Simulation summary

| Formula | Symmetry | Case | Method | Remark | Result |
|---|---|---|---|---|---|
| Li₇TaO₆ | No. 146 | Ta on the Li site, site 3a at 0 0 0 | r2SCAN with HSE06 band edges | - | number of unpaired spins in charge state -2 0.00 |
| Ti2GeN | P63/mmc | - | r2SCAN | - | volume 12.7 Å³/atom |
| Cu₂MgTiS₄ | No. 121 | Mg vacancy defect | HSE06 | - | transition level ε(0/-1) measured from the VBM 0.16 eV; transition level ε(0/-1) measured down from the CBM 1.79 eV; transition level ε(-1/-2) measured from the VBM 0.59 eV; transition level ε(-1/-2) measured down from the CBM 1.36 eV |
| Sr2ZnS3 | Pnma | Fe on Zn's site | HSE06 | - | transition level ε(+1/0) measured from the VBM 1.05 eV; transition level ε(+1/0) measured down from the CBM 2.33 eV; transition level ε(0/-1) measured from the VBM 2.98 eV; transition level ε(0/-1) measured down from the CBM 0.40 eV |
| CdIn₂GeAs₄ | No. 121 | O substituting for As, in the growth that favours it most | r2SCAN+rVV10 with HSE06 band edges | - | E_f(q = +1, EF = E_VBM) 1.32 eV; E_f(q = 0, EF = E_VBM) 1.78 eV; E_f(q = -1, EF = E_VBM) 2.39 eV |
| molybdenite (molybdenum disulfide) | No. 194 | Se substituting for S neighboring a Mo vacancy defect | HSE06 | Se_S–v_Mo(-3) may not be converged | transition level ε(-2/-3) measured from the VBM 1.42 eV; transition level ε(-2/-3) measured down from the CBM 0.01 eV |
| beryllium hypophosphite | No. 92 | O vacancy defect, site 8b at 0.06 0.71 0.97, in equilibrium with the phases into which the crystal would decompose | r2SCAN+rVV10 with HSE06 band edges | further charges may be stable | E_f(q = +2, EF = E_VBM) -3.77 eV; E_f(q = +1, EF = E_VBM) -0.61 eV; E_f(q = 0, EF = E_VBM) 1.33 eV |
| Ba₂NbWO₆ | No. 225 | neutral O vacancy defect, O-rich | r2SCAN+U | - | formation enthalpy 6.36 eV |
| alpha-platinum dioxide | No. 186 | C substituting for O, site 2b at 1/3 2/3 0.39 | r2SCAN+rVV10 with HSE06 band edges | further charges may be stable | free-to-bound emission linewidth at room temperature (hole capture in charge state -1) 0.38 eV |
| In2SbAs | I-42d | neutral Sb vacancy, Sb-rich | r2SCAN+rVV10 | - | defect formation energy (no ionic relaxation) 2.70 eV |
| AgSn₂Sb₃ | No. 9 | (001) slab, Ag termination above 2 Sn | r2SCAN+rVV10 | - | electron work function 4.12 eV |
| HoPd₂Ge₂ | No. 139 | (001) slab, Ho termination above Ge | r2SCAN | - | electron work function 2.98 eV |
| Ca₃C₃Cl₂ | No. 63 | (100) slab, Ca₃C₃Cl₂ termination above Ca₃C₃Cl₂, from the bulk band edges | r2SCAN | - | EA 2.39 eV |
| La2RuRh3As4 | P-4m2 | (100) surface, ending in LaRuRhAs2 over LaRh2As2 and, on the other side, ending in LaRh2As2 over LaRuRhAs2 | r2SCAN | - | surface energy averaged over both terminations 1.08 J m-2; mean tensile surface stress averaged over in-plane directions 2.5 N/m |
| potassium hexafluorotitanate | No. 164 | (10-10) slab, K termination above F, from the bulk band edges | r2SCAN | - | IP 7.89 eV |
| L12 HfIr₃ | - | (111) slab, HfIr₃ termination above HfIr₃ | r2SCAN | - | electron work function 4.79 eV |
| HfCuGe | No. 62 | (100) slab, Hf termination above Hf and, on the other side, Cu termination above Ge | r2SCAN | - | surface energy averaged over both terminations 2.02 J m-2; mean tensile surface stress averaged over in-plane directions 1.6 N/m |
| silica | No. 122 | H in an interstitial position | r2SCAN with HSE06 band edges | - | number of unpaired spins in charge state +1 0.00; number of unpaired spins in charge state 0 1; number of unpaired spins in charge state -1 0.00 |
| HfS2 | P21/m | (101) surface, ending in S over S and Hf | r2SCAN | - | calculated band gap at the surface 1.46 eV |
| lithiowodginite (LiTa₃O₈) | - | Ta vacancy defect, site 8f at 0.24 0.09 0.75 | r2SCAN with HSE06 band edges | - | number of unpaired spins in charge state -5 0.00 |
| Zn₄O(AsO₄)₂ | No. 14 | Mo substituting for As, site 4e at 0.34 0.5 0.73 | r2SCAN with HSE06 band edges | further charges may be stable | ZPL energy for hole capture by the 0 charge state 3.00 eV; Franck-Condon shift dFC for capture of a hole by a center of charge 0 0.99 eV; average vibrational quantum for hole capture by a center of charge 0 71 meV; lower bound on the Huang–Rhys factor S for hole capture in charge state 0 14.1; classical activation energy for non-radiative capture of a hole by the defect with charge 0 1.01 eV; luminescence peak if a centre of charge 0 captures a hole radiatively 2.01 eV |
| Ag2Ti2P2S11 | Pnma | (001) surface, ending in 2 S over 2 Ag, from the bulk band edges | HSE06 | - | EA 4.64 eV |
| Nb₂CS₂ | No. 164 | - | r2SCAN+rVV10 | - | exfoliation energy normalised by in-plane area 25.7 meV/Å^2; exfoliation energy 48 meV per atom; monolayer density of states at the Fermi level 0.29 per eV per atom; work function W of the 2D sheet 5.79 eV; monolayer thickness excluding van der Waals radii 5.62 angstrom |
| rock-salt potassium fluoride | - | neutral F vacancy defect, neutral charge state, unpaired electrons: 1 | RPA+ on r2SCAN's orbitals | not checked against measurements | energy of formation taking half the total energy of an isolated F₂ molecule as the reference 6.61 eV |